Q: What does DFT (PBEsol) give for Rb$_2$BaSn$_2$Te$_4$ [C2/m]?
A: The lowest optical phonon frequency at Γ (imaginary shown as negative) is 35.77 1/cm.

Q: What does DFT (r2SCAN) give for TaWSi$_2$C$_4$ [P3m1]?
A: The lowest optical phonon frequency at Γ (imaginary shown as negative) is 78.34 1/cm.